AM05 gives tetragonal GeS2 (I-42d) an electron band mass of 0.85 m0. WC gives clausthalite (lead monoselenide) (+4.5% uniaxial strain along [001], other dimensions held) an electron band mass of 0.13 m0. As measured, unstrained PbSe (Fm-3m) has an electron mass of 0.07 m_e (300 K). RPBE predicts that BN (F-43m) (+1% biaxial strain in the (001) plane) has an electron band mass of 0.40 m0. DFT-PBEsol gives antiperovskite potassium auride oxide an electron band mass of 0.34 m0.